{"compound": "SrCuAs", "space_group": "P63/mmc", "method": "HSE06, on r²SCAN+U's cells", "HSE06 bandgap deformation potential dE_g/dlnV [eV]": 0.21, "pressure derivative of the HSE06 energy gap [meV per GPa]": -3.5}
{"compound": "Mn11V14C10", "space_group": "#87", "method": "r2SCAN meta-GGA", "maximum local moment m_max [Bohr magnetons]": 3.38, "volume magnetization μ0M [T]": 0.59, "spin polarization ratio at the Fermi energy (absolute value) [%]": 0.00}